Simulation summary

Compound  Case  Theory  Remark  Hf 4f7/2 binding energy (referenced to the vacuum level of the adsorbate-free surface, calibrated to one measured line) [eV]
bare monoclinic HfO2(001)  surface Hf atom (bonded to 5 O, and to O of the adsorbate; 0.9 Å below the adsorbate-free surface's top heavy atom; one of 2 alike) beside reacted H2O (split into OH (on Hf) and H (on O)), coverage 0.95 per nm²  r2SCAN ΔSCF on r2SCAN+rVV10 geometries  its lab check passed, but had no case like this; the surface is metastable, as it has a lower form; its calibration, in a metal, may not carry over; other products may be lower; less sure for a transition metal in a compound  22.02